Calculated properties

PBEsol + non-self-consistent spin-orbit coupling predicts that a free-standing 1.13 nm thick (111) film of Pt in Fm-3m (5 atomic layers, with 7.5 O atoms/nm² adsorbed in an ordered layer on the top face, 300 K, current along [10-1]) (remark: not checked against measurements) has a Sharvin conductance per unit width of 14.4 G₀/nm, an area-specific ballistic conductance G$_{bal}$/A of 0.984 ×10¹⁵ S/m², a conductance per unit cross section relative to bulk in the ballistic limit of 0.558, a conductivity relative to bulk at the same constant relaxation time of 0.349 and a ballistic conductance normalized to the clean-film value in the same crystallographic direction of 0.627. PBEsol gives the band of the Si-O stretch of O bonded to Mg and Si (the lower in wavenumber of 2 such; one mode per cell) at the reacting site before the step Mg-O-H* + HfCl4 → Mg-O-HfCl3* + HCl (earlier: MgCp2 binds at O-H and loses Cp as CpH, then H2O replaces the grafted group's Cp with OH, releasing CpH) on α-cristobalite SiO2(101) with 4.9 single silanols per nm² (1.6 nm² cell) (remark: not checked against measurements; other bonds also changed, which the equation doesn't show; rough, from few k-points) an infrared band strength per cell, summed over the two in-plane axes of 340 km/mol. r2SCAN gives vacancy-assisted Bi migration in hexagonal TaN in P$\bar{6}$m2, hexagonal (occupying the Ta lattice site, associated with a missing Ta atom) (remark: a structure wasn't relaxed in its final electronic state) a Bader charge on Bi at the saddle point of 0.99 e, a local magnetic moment on Bi in the transition state of 0.01 Bohr magnetons, a relaxation volume ΔV$_{rel}$ at the transition state of 7.6 Å3, a shortest Bi-N interatomic distance at the saddle point of 2.30 angstrom and a shortest Bi-Ta interatomic distance at the saddle point of 2.82 angstrom. r2SCAN-D4/SMD//B3LYP-D4 with no outer waters gives the complex formation equilibrium [Ce(H$_2$O)$_8$]³⁺ + C$_2$H$_6$O$_2$ ⇄ [Ce(C$_2$H$_6$O$_2$)(H$_2$O)$_6$]³⁺ + 2 H$_2$O in aqueous medium (ligand, in any protonation state: ethylene glycol) (remark: the same calculation in ωB97M-V/SMD missed its lab check; the method's mean absolute error on like measurements is 10.1 log units; Ce's f orbital was held fixed, which can move it by several kJ/mol) a log10 K$_{assoc}$ at T = 25 °C of -0.4. r2SCAN molecular dynamics gives one impact of a neutral 5 eV H atom on 1L-WSe$_2$ (normal incidence (polar angle 0°), impact parameter 0.1 Å to the highest W atom and 1.84 Å and 1.87 Å to two top-layer Se atoms, slab temperature 0 K, depths below the host's topmost atom, negative above) (remark: one trajectory, not a mean) a distance of the incident particle from the nearest target atom 12.1 fs into the simulation of 1.23 angstrom, a distance of the incident particle from the nearest target atom 14.5 fs into the simulation of 1.77 angstrom, a distance of the incident particle from the nearest target atom 16.7 fs into the simulation of 1.90 angstrom, a distance of the incident particle from the nearest target atom 18.8 fs into the simulation of 2.21 angstrom, a distance of the incident particle from the nearest target atom 20.9 fs into the simulation of 2.63 angstrom and a distance of the incident particle from the nearest target atom 23 fs into the simulation of 3.12 angstrom. r2SCAN+rVV10 gives Ti at the coincidence interface of Cu(111) with two sheets of 2H-MoS2 (one solute atom per 1.04 nm², matched at 19:12 surface cells, rotated by 6.6°, MoS2 strained by -0.2% and -0.2%) (remark: not checked against measurements; an idealized interface, with no sites tried inside the MoS2) a ΔE$_{seg}$^s, bulk Cu substitutional site → Cu fracture surface (negative if segregation is favored) of -0.12 eV. harmonic transition-state theory on RPBE//rev-vdW-DF2 gives the reaction NH3* → NH2* + H* on Ru(10-15) precovered with 1.2 dmpd per nm² (1.69 nm² cell, dmpd: 2,4-dimethylpentadienyl) (remark: any barrier to entering the layer is left out) a log10 of the reactive sticking coefficient at 300 °C, neglecting site blocking by the layer of -5.5. DD-PBE0 on HSE06 geometries gives a pair made of Ta substituting for Hf and Zr substituting for Hf in baddeleyite-type HfO$_2$ (charge 0, spin 1/2, about C1 symmetry, nucleus: O with 1 Ta at 2.15 Å, 1 Zr at 2.18 Å and 2 Hf at 2.21 to 2.27 Å, 2.15 Å from the atom with the most spin) an isotropic hyperfine parameter a for ¹⁷O of 1.45 MHz, an axial component of the ¹⁷O hyperfine tensor, (A∥ − A$_{iso}$)/2 of -4.48 MHz, an oxygen-17 quadrupole coupling constant (QCC) of -1.19 MHz and a net spin within the atom's Voronoi cell of 0.046 electrons. r2SCAN ΔSCF on HSE06 geometries predicts that an O atom (bonded to 2 Si at 1.65 to 1.66 Å with an angle of 142°; 5.8 Å from the defect's centre; 0.1 Å into the Si from the Si/SiO2 interface at the channel's upper face) at interstitial H (charge 0; spin moment 1 μB; 1.4 Å into the amorphous SiO2 from the Si/SiO2 interface at the channel's upper face) in a stack of HfO$_2$ on SiO$_2$/Si(001) (remark: atoms' shifts narrowly missed their lab check; one small model of the interface; the mean of any spin-split line) has an O 1s BE shift vs. the same atom without the defect of 0.00 eV. DD-PBE0 on HSE06 geometries gives a pair made of B substituting for Al and interstitial H in AlN (charge 0, spin 1/2, about Cs symmetry, nucleus: Al with 4 N at 1.89 to 1.96 Å, 3.28 Å from the atom with the most spin) (remark: this charge is never the stable one; the isotropic part lacks core polarization) a ²⁷Al Fermi contact coupling A$_{iso}$ of 69.5 MHz and an axial part b of the aluminum-27 hyperfine interaction (A∥ = A$_{iso}$ + 2b) of 3.29 MHz. r2SCAN predicts that Na on Ca's site next to Y on Ca's site in CaF2 in Fm-3m (in its lowest form at each charge) (remark: one charge would lose its carrier to a band; not checked against measurements) has a (+1/0) CTL above the VBM of -0.11 eV, a dε(+1/0)/dP, referenced to the VBM of -7 meV/GPa and a ∂(E$_{CBM}$ − ε(+1/0))/∂P of 74 meV/GPa. ωB97M-V/C-PCM//B3LYP-D4 with no outer waters predicts that the aqueous-phase ligand substitution step [Mn(C$_3$H$_4$N$_2$)(H$_2$O)$_5$]²⁺ + C$_3$H$_4$N$_2$ ⇄ [Mn(C$_3$H$_4$N$_2$)$_2$(H$_2$O)$_4$]²⁺ + H$_2$O (ligand, in any protonation state: imidazole) (remark: the same calculation in ωB97M-V/SMD missed its lab check) has a log10 K$_{assoc}$ at T = 25 °C of 3.5. LAK on r2SCAN+rVV10 geometries gives MoS$_2$ (2H polytype, P63/mmc) containing 3.7×10²⁰ O atoms per cm³ on 1% of its S lattice sites (neutral dopants periodically arranged in the layered bulk, cell fixed to the undoped r2SCAN+rVV10 one, spin-orbit interaction omitted) (remark: not checked against measurements) a number of free carriers per dopant atom in the host bands of 0.00. harmonic transition-state theory on optB88-vdW//rev-vdW-DF2 gives the reaction Ta(CH3)3Cl2* → Ta(CH3)3Cl* + Cl* on Si-terminated TaSi2(10-12) precovered with 3.9 N(CH3)2 per nm² (1.53 nm² cell) (remark: the same calculation in rev-vdW-DF2 missed its lab check on clean surfaces' barriers; may be too fast, as any rise to the separated fragments isn't counted) a base-10 logarithm of the forward reaction rate constant in s⁻¹ at 200 °C of -2.6, a base-10 logarithm of the forward reaction rate constant in s⁻¹ at 300 °C of -0.1, a base-10 logarithm of the forward reaction rate constant in s⁻¹ at 400 °C of 1.7 and a log10 of the reactive sticking coefficient at 300 °C, neglecting site blocking by the layer of -11.8. HSE06 on r2SCAN geometries predicts that an O atom (bonded to 2 In and 1 Ga; 2.99 Å from the defect) at interstitial H (charge +1; as a hydroxyl; nearest metals Ga at 2.5 Å, Ga at 2.6 Å, Ga at 2.8 Å, Ga at 2.9 Å and In at 3.1 Å) in In-Ga-O in the amorphous phase (In:Ga at. ratio 1:2) (remark: such values missed their lab check; a learned potential made the glass; includes a lasting rearrangement of the glass) has a ¹⁷O quadrupolar coupling constant C_Q of 5.62 MHz. r2SCAN gives Sn in solid solution in cubic RuSi in Pm$\bar{3}$m, cubic (chemical-potential range limited by precipitation of the pure elements or by vacancies forming spontaneously, without other compounds as competing phases) (remark: not checked against measurements) a Ru-rich equilibrium activation enthalpy of interstitial diffusion, with its most stable site as the zero of energy of 9.72 eV and a Si-rich equilibrium activation enthalpy of interstitial diffusion, with its most stable site as the zero of energy of 9.45 eV.